DFT results

Compound, System, Method, Remark, "Average formation energy per adsorbate at a coverage of 12.5 nm⁻², relative to gas-phase Br2 [eV]"
Br adatom overlayer on Mo(111), 1.2 nm² cell, RPBE//rev-vdW-DF2, the surface itself rearranges, -1.13